At the rVV10 level, α-SnSe [Pnma] (+3.6% shear strain between [001] and [100]) (remark: without LO-TO splitting) shows a highest Γ-point phonon frequency of 173 1/cm.

According to GGA-PBEsol, HfZr₂Nb₂C₂N₃ [Imm2] (+1.6% strain applied along the [100] axis) has a V/N of 11.6 Å3/atom.

At the SevenNet-l3i5 (machine-learned potential) level, YBiTeSe [R3m] shows an elastic stiffness c11 of 25.41 GPa, an elastic stiffness c12 of 89.37 GPa, an elastic stiffness c13 of 31.62 GPa, an elastic stiffness c33 of 36.77 GPa and an elastic stiffness c44 of -249.5 GPa.

At the GGA-PBEsol level, anti-Ruddlesden-Popper Sr₄Sb₂O shows a calculated band gap of 0.98 eV.

According to r²SCAN+rVV10, ordered Mo₀.₇₅W₀.₂₅Se₂ [Pmm2] (-1.5% (010) biaxial strain) has a directional harmonic mean hole mass ⟨1/mh*⟩⁻¹ of 0.950 mₑ.

When PtSe2 (1T, P-3m1) is measured, the band gap is 0.62 eV (film, bilayer, scanning tunneling spectroscopy). At the MS2 level, 1T-PtSe2 [P-3m1] shows a calculated band gap of 0.00 eV.

In experiments on ZrN (Fm-3m), the bulk modulus is 248 GPa. According to GGA-PBE, cubic zirconium nitride has a compression modulus of 250 GPa.

At the GGA-PBEsol level, MgZnHf2O6 [R3] shows a min. optical phonon freq. at Γ (imag. as negative) of 115.3 1/cm.